DFT results

In-Ga-Zn oxide (amorphous, 2:1:1 metal atomic ratio), O atom (bonded to 1 In, 1 Ga and 1 Zn; 3.88 Å from the defect) at an O vacancy holding one H (charge +1; as H on metal; the missing O was bonded to 2 In and 2 Zn; nearest metals Zn at 1.8 Å, Zn at 2.0 Å, In at 2.3 Å, In at 2.6 Å and Ga at 3.4 Å) by LAK on r²SCAN geometries (remark: such values missed their lab check; a learned potential made the glass; the sign means little, as η is near 1) → quadrupole coupling C_Q of ¹⁷O 3.88 MHz
the gas-phase reaction Ru(dmpd)2 → Ru(CH3C(CH2)CHC(CH2)CH2) + CH3C(CH2)CH2C(CH2)CH3, dmpd: 2,4-dimethylpentadienyl by ωB97M-V//PBE0-D3(BJ) (remark: not checked against measurements) → reaction enthalpy at 298 K 404.0 kJ/mol
clean monoclinic HfO2(-111) surface, surface Hf atom (bonded to 6 O, and to O of the adsorbate; 0.9 Å below the adsorbate-free surface's top heavy atom; one of 3 alike) beside intact adsorbed Mo(CO)6, coverage = 0.76/nm2 by r²SCAN+rVV10 → shortest bond length Hf-O 2.08 Å, longest bond length Hf-O 2.26 Å, bond length Hf-O (to the adsorbate) 2.19 Å
SiCl2(CH3)2 adsorbed on Ir(111) by detailed balance with unit sticking on rev-vdW-DF2 (remark: this method missed its lab check on binding energies) → log10 of the desorption rate constant in s⁻¹ (200 °C) 10.6, log10 of the desorption rate constant in s⁻¹ (300 °C) 11.5, log10 of the desorption rate constant in s⁻¹ (400 °C) 12.1